Calculated properties

compound & space group & case & method & remark & result \\
\hline
Ga6AlP2As5 & Cm & Sb substituting for P (next to 1 Al and 3 Ga), 1 in 6 & DFT-HSE06 & doubtful: it includes the strain energy of another functional's geometry & substitutional energy 0.85 eV \\
Be12W & I4/mmm & neutral H interstitial, 52-atom cell & HISS+SOC & - & average DOS within approximately ±0.4 eV of the Fermi level 0.128 states/eV per atom \\
Ga2TeSe & - & neutral Se vacancy in a sheet, 32-atom cell & r2SCAN+D3(BJ) & - & ionization potential (IP) 5.43 eV \\
NbNi$_2$Sn & Fm-3m & In-for-Sn substitution, 1 of 8 replaced & DFT-r2SCAN & - & average DOS within approximately ±0.4 eV of the Fermi level 0.560 states/eV per atom \\
Ru$_2$Co & P-3m1 & (0001) surface plane, d$_{slab}$ = 12.6 Å & PBEsol+SOC & - & magnetic moment 0.30 μB per atom \\
Ag8CuSn2 & C2/m & - & WC & - & average DOS within approximately ±0.4 eV of the Fermi level 0.281 states/eV per atom \\
Sr2CaP2O8 & R-3m & - & MACE-MPA-0 (machine-learned potential) & - & heat of formation -3.04 eV per atom \\
GaAl$_5$P$_5$As & Pm & - & SCAN+rVV10 & - & computed largest eigenvalue gap in the neighborhood of the Fermi level 1.708 eV; computed occupied-unoccupied gap 1.708 eV \\
Y$_5$PtZn$_4$ & P4/mmm & - & DFT-PBEsol & - & average DOS within approximately ±0.2 eV of the Fermi level 0.857 states/eV per atom \\
Rb$_2$ZrCl$_2$I$_4$ & C2/m & (001) surface plane, d$_{slab}$ = 6.4 Å & PET-OMat-S (machine-learned potential) & - & γ$_{surf}$ 0.00 J/m2 \\
Ca3Zn11 & Immm & - & SevenNet-0 (machine-learned potential) & - & shear modulus (VRH average) 13.44 GPa; Hill Young's modulus E$_H$ 37.07 GPa; ν (Hill average) 0.379; isotropic aggregate V$_P$ 3.628 km s⁻¹; isotropic aggregate V$_S$ 1.599 km s⁻¹; Debye temperature from elastic constants 201.6 K \\
TaSnPtS$_6$ & P1 & - & DFT-r2SCAN & doubtful: the cell's symmetry or starting geometry may have kept it from a lower structure & average DOS within approximately ±0.4 eV of the Fermi level 0.322 states/eV per atom \\
BaSbAsO$_6$ & P312 & - & DFT (LDA) & - & computed min. direct gap 3.297 eV \\
Ta$_7$PbW$_8$ & C2/m & dopants on mutually distant sites & rVV10 & - & average DOS within approximately ±0.4 eV of the Fermi level 0.697 states/eV per atom \\
LaYPdCu & F-43m & (110) surface plane, d$_{slab}$ = 7.5 Å & DFT-r2SCAN & - & γ$_{surf}$ 0.94 J/m2 \\
CoAl3 & P-3m1 & - & DFT-PBEsol & - & K$_0$ 112 GPa \\